First-principles data

Crystal; Symmetry; Case; Functional; Remark; Result
tantalum diboride; P6/mmm, hexagonal; Ru_B; optB86b-vdW on r2SCAN geometries; not checked against measurements; defect formation energy of dissolved Ru, chemical potentials fixed by bulk Ru and bulk B 2.26 eV
reaction CN* → C* + N* on Al/Cu-terminated θ-CuAl2(101); -; -; harmonic transition-state theory on RPBE//rev-vdW-DF2; "the surface itself rearranges; the saddle has no imaginary mode on a rigid slab"; lg(k_rev/s⁻¹) at 300 °C, site-normalised, unit coverages -5.0
wurtzite AlN; P63mc; Ni on Al's site, charge 0, spin 3/2, about C3v symmetry, nucleus: Ni with 4 N at 1.93 to 1.95 Å, part of the defect and with the most spin; PBEsol on HSE06 geometries; "transition-metal guests' couplings missed their lab check; the orbital term is left out, and may be large"; ⁶¹Ni anisotropic hyperfine interaction constant b (A_∥ = a + 2b) 2.23 MHz
alpha-quartz silicon(IV) oxide; -; C_Si–Zr_Si center, charge +1, spin 1/2, about C1 symmetry, nucleus: O with 1 Si at 1.68 Å, with the most spin; HSE06; -; "¹⁷O A_iso -42.6 MHz; anisotropic ¹⁷O hyperfine coupling constant b (A∥ = a + 2b) -134 MHz; ¹⁷O quadrupolar coupling constant C_Q -15.4 MHz; η 0.50; integrated spin magnetization in the atom's Voronoi volume 0.910 electrons; atomic s spin population ρ_s (PAW sphere) 0.012 electrons"
Si(100)-2×1 saturated with one NH₂ and one H per dimer (NH₂ groups aligned on one side of the row); -; "band of the antisymmetric Hf-N stretch of N bonded to two C and Hf (mixed with the rock of CH3 bonded to C; rock of CH3 bonded to N; one mode per cell) at the reacting site after the step N-H* + Hf(NEtMe)4 → N-Hf(NEtMe)3* + HNEtMe, 1.2 nm² cell"; PBEsol; "not checked against measurements; the product may have lower forms; rough, from few k-points"; in-plane infrared intensity I_x + I_y per cell 96 km/mol
the aqueous cleavage of the Si-Ge bond of SiF3-Ge(GeH3)3 (a cluster model of SiGe) by water; -; 3 further explicit waters, in pure water, associative path; LC-ωPBE-D3(BJ)/SMD//B3LYP-D4; this method missed its lab check; "Gibbs free energy of the reactant complex relative to the separated reactants at 25 °C 25.8 kJ/mol; Gibbs free energy of the first transition state (Si-O bond formation and H transfer) relative to the separated reactants at 25 °C 57.3 kJ/mol; relative Gibbs energy of intermediate 1 (adduct, 25 °C, separated reactants = 0) 14.3 kJ/mol; Gibbs free energy change ΔG on going from the separated reactants to the second TS (Si–Ge scission) at 25 °C 97.3 kJ/mol; free energy of intermediate 2, with the bond cleaved and a new group on the centre, relative to the isolated reactants at 25 °C 77.8 kJ/mol; ΔG_PC relative to isolated reactants (T = 25 °C) -55.5 kJ/mol"
amorphous In2O3; -; "O atom (bonded to 3 In; 3.35 Å from the defect) at interstitial H (charge -1; as H on metal; nearest metals In at 1.8 Å, In at 2.0 Å, In at 3.1 Å, In at 3.2 Å and In at 3.2 Å)"; LAK on r2SCAN geometries; "such values missed their lab check; a learned potential made the glass; usually not the lowest form at this charge"; ¹⁷O C_Q 5.35 MHz
amorphous 1:4:1 indium-gallium-zinc oxide; -; "Zn atom (bonded to 4 O; 3.10 Å from the defect) at interstitial H (charge +1; as a hydroxyl; nearest metals Zn at 2.4 Å, Ga at 2.5 Å, Ga at 2.5 Å, In at 2.7 Å and In at 2.8 Å)"; r2SCAN; "not checked against measurements; a learned potential made the glass; without the cell's charged background, about 0.2 eV higher per unit of positive charge; with the core hole its sign may differ"; "initial-state Zn 1s core-level binding energy shift relative to the Zn average in the defect-free film 0.04 eV; initial-state Zn 1s core-level binding energy shift relative to the same atom in the defect-free structure 0.16 eV"
alpha-aluminium oxide; R-3c, rhombohedral; C_Al–Y_Al center, charge +2, spin 1/2, about C1 symmetry; r2SCAN on HSE06 geometries; -; "combined contribution of all aluminum atoms to the net spin magnetisation -0.02 electrons; combined contribution of all carbon atoms to the net spin magnetisation 0.00 electrons; combined contribution of all oxygen atoms to the net spin magnetisation 1.01 electrons; combined contribution of all yttrium atoms to the net spin magnetisation 0.00 electrons"
monoclinic zirconium oxide; -; Mo_Zr, charge +1, spin 1/2, about C1 symmetry, nucleus: O with 1 Mo at 2.03 Å and 3 Zr at 2.20 to 2.33 Å, 2.03 Å from the atom with the most spin; DD-PBE0 on HSE06 geometries; -; "¹⁷O A_iso 0.94 MHz; anisotropic ¹⁷O hyperfine coupling constant b (A∥ = a + 2b) -3.78 MHz; ¹⁷O quadrupolar coupling constant C_Q -2.67 MHz; integrated spin magnetization in the atom's Voronoi volume 0.018 electrons"
scandium trialuminide; Pm-3m, cubic; silicon atoms randomly occupying aluminum lattice sites, 2.9 per 100 lattice sites, or 4% of the Al sites; LDA on PBEsol geometries; -; Fermi-level DOS per atom 0.36 states/(eV atom)
a 5-atom Nb cluster on Ir(111); -; unreacted with the surface; r2SCAN+rVV10; "this method missed its lab check; the program warned about an electronic state"; ΔE(upright or heaped − flat-lying) 1.25 eV
bare Cu(111) slab; -; Ti atom (bonded to 4 O, and to Cu of the surface) of intact adsorbed Ti(OMe)4, coverage 1.14 per nm²; r2SCAN on r2SCAN+rVV10 geometries; -; "ground-state QTAIM charge of Ti 2.19 e; net Bader charge of the core-ionized titanium atom, core-hole charge included 1.84 e; Bader electrons gained by the adsorbate upon core-hole creation (overestimates the charge transfer) 1.06"
TiAl; P4/mmm; free-standing 1.85 nm thick (111) film, indices of the four-atom cell, 8 atomic layers; RPBE on rescaled r2SCAN geometries; not checked against measurements; "excess energy with respect to bulk at 0 K 0.171 eV per atom; surface excess energy based on nominal area at 0 K 1.54 J m-2"
bare non-crystalline InGaZnO₄; -; one impact of a neutral 15 eV Ar atom, incident along the normal, aimed at a point 0.1 Å from the highest In atom, on a line that passes 1.69 Å from O at the top and 0.10 Å from In 1.2 Å below the top, slab at 0 K, at the moment of the greatest force on the projectile; r2SCAN molecular dynamics; "one trajectory, not a mean; a learned potential made the glass"; "projectile force F_proj 36.3 eV/Å; d(projectile–nearest In) 1.73 Å; signed depth of the projectile from the uppermost host atom (positive downward) -0.47 Å; E_kin,proj 1.88 eV"
Be; P63/mmc; in shear on (0001) along [2-1-10], other stresses relaxed; r2SCAN; -; "volumetric strain at a shear strain of 1.4% 0.0 %; volumetric strain at a shear strain of 3.5% 0.1 %; volumetric strain at a shear strain of 7% 0.2 %; volumetric strain at a shear strain of 10.5% 0.3 %; volumetric strain at a shear strain of 14% 0.5 %; volumetric strain at a shear strain of 15.8% 0.6 %"